amorphous InGaZnO_x (In/Ga/Zn molar ratio 1/2/1), Ga atom (bonded to 5 O; to 4 O without the defect; 3.47 Å from the defect) at an O vacancy (charge +2; the missing O was bonded to 2 In, 1 Ga and 1 Zn; nearest metals Ga at 2.1 Å, In at 2.3 Å, Zn at 2.6 Å, In at 3.1 Å and Zn at 3.3 Å)
functional: HSE06 on r2SCAN geometries
remark: such values missed their lab check; a learned potential made the glass
NQCC C_Q for Ga-71: 14.4 MHz

baddeleyite-type HfO₂, nearest-neighbor Sc_Hf–Cuᵢ pair, charge +1, spin 1/2, about C1 symmetry, nucleus: Sc with 7 O at 2.05 to 2.33 Å and 1 Cu at 2.51 Å, part of the defect, 2.51 Å from the atom with the most spin
functional: PBEsol on HSE06 geometries
spin density integrated over the atom's Voronoi cell: -0.005 electrons

CHNH(ads) → HCN(ads) + H(ads) on Al/Cu-terminated θ-CuAl₂(101)
functional: r2SCAN+rVV10//rev-vdW-DF2
remark: the same calculation in rev-vdW-DF2 missed its lab check
forward activation barrier from the adsorbed reactant: 1.39 eV

α-cristobalite SiO₂(101) with 4.9 Q³ silanols/nm², N atom (in F4H3N2W; bonded to H, N and W; donating an H bond to O) of the adsorbed product of the step O-WF5* + N2H4 → O-WF4(NHNH2)* + HF (earlier: WF6 binds at O-H and loses F as HF), adsorbed at a surface density of 0.61 × 10¹⁴ per cm²
functional: PBEsol ΔSCF on r2SCAN+rVV10 geometries
remark: its lab check passed, but had no case like this; the product may have lower forms
N 1s BE (vs. E_vac of the adsorbate-free surface, one-point calibration to experiment): 405.57 eV

gas-phase oxidative addition Ru(PhEt) + HF → RuH(PhEt)F, PhEt: ethylbenzene
functional: transition-state theory with Eckart tunneling on PBE0-D3(BJ)//ωB97X-D3(BJ) (ωB97X-V for some structures)
remark: the same calculation in ωB97M-V missed its lab check on rates; needs a change of spin, so may be far slower; may be far slower at low pressure; a path in another spin may be far faster
log10 of the triplet-channel high-pressure limiting rate coefficient in cm³ molecule⁻¹ s⁻¹ at 100 °C: -16.1
log10 of the triplet-channel high-pressure limiting rate coefficient in cm³ molecule⁻¹ s⁻¹ at 200 °C: -15.3
log10 of the triplet-channel high-pressure limiting rate coefficient in cm³ molecule⁻¹ s⁻¹ at 300 °C: -14.8
log10 of the triplet-channel high-pressure limiting rate coefficient in cm³ molecule⁻¹ s⁻¹ at 400 °C: -14.4

Er-doped polar orthorhombic HfO₂ (Pca2₁) with Er on 6.25% of cation sites and charge-compensating vacancies on 1.56% of O sites, (001) film, 0% biaxial strain, Hf₃₀Er₂O₆₃ SQS cell, homogeneous polarization switching with polar and spacer layers interchanged
functional: HSE06 on r2SCAN+rVV10 geometries
remark: not checked against measurements
polarisation switching barrier: 61.4 meV per formula unit

amorphous indium-gallium oxide (1:5 In:Ga), In atom (neighbours O at 2.16, 2.17, 2.22 and 2.23 Å; nearest metal Ga at 3.14 Å; 4.79 Å from the defect) with the most spin in its sphere at an O vacancy holding one H (charge 0; as H on metal; the missing O was bonded to 1 In and 2 Ga; nearest metals Ga at 1.9 Å, In at 2.2 Å, Ga at 2.3 Å, Ga at 3.1 Å and Ga at 3.5 Å)
functional: LAK on r2SCAN geometries
remark: not checked against measurements; a learned potential made the glass; the isotropic part lacks core polarization; this form is never the stable one in HSE06
isotropic hyperfine parameter a for In-115: 3529 MHz
smallest-magnitude principal value of the ¹¹⁵In hyperfine tensor: 3447 MHz
principal value of A(¹¹⁵In) with the second-largest magnitude: 3448 MHz
largest-magnitude principal value of the ¹¹⁵In hyperfine tensor: 3691 MHz

SiHI₃ on Si-terminated HfSi(210) (b < c < a setting)
functional: rev-vdW-DF2
remark: an adsorbate has partly split; some starts fell apart, so it may be short-lived
change in zero-point vibrational energy (ZPVE) upon adsorption: -0.02 eV
sum of net atomic Bader charges over the adsorbate: -0.93 e
ΔΦ upon adsorption (1 adsorbate per 1.07 nm²): 0.06 eV
harmonic ν_max of the adsorbate: 2056 cm-1